| compound | case | theory | remark | E$_{form}$,min + E$_{mig}$ (long-range), charge +1 [eV] |
|---|---|---|---|---|
| interstitial H in a non-crystalline In-Ga-Zn mixed oxide (In:Ga:Zn = 2:1:2 by moles of metal) | 161-atom supercell, sample 3, E$_{F}$ at the CBM, referenced to ½H$_{2}$ | HSE | a learned potential made the glass; the activation energy is too high, to judge by measurements | 0.01 |
| interstitial hydrogen in low-density amorphous InGaZnO$_{4}$ (5.24 g/cm³) | 168-atom supercell, sample 2, E$_{F}$ at the CBM, referenced to ½H$_{2}$ | HISS | a learned potential made the glass; the activation energy is too high, to judge by measurements | 0.77 |